DFT results

PdAuSn8 (C222) (under biaxial strain of +1.5% in the (001) plane) was studied in GGA-PBEsol, where its theoretical band gap equals 0.00 eV.
ordered Cd0.5Zn0.5Te (Pmn2_1) (under biaxial strain of +2% in the (001) plane) was studied in PBE+D3, where its theoretical band gap equals 1.03 eV.